1. Sr2SnMnO6 (space group P-3m1): PBE (remark: not the ground state) highest spin moment of any atom 2.838 Bohr magnetons